Simulation summary

According to rev-vdW-DF2, a single I_Si defect in the first atomic layer of Co/Si-terminated CoSi(100) (I shifts off the site during geometry optimization) (remark: this method missed its lab check on pure metals) has a segregation energy ΔE_seg referenced to a like site 4.4 Å beneath the surface (negative values favour this site) of -5.64 eV.

According to PBEsol on r²SCAN geometries, Se substituting for Ru at the (10-12) coherent twin boundary in Ru in No. 194 (remark: not checked against measurements; the reference site may not be converged) has a segregation energy at the smaller site in the fault plane (negative = bound) of -1.153 eV.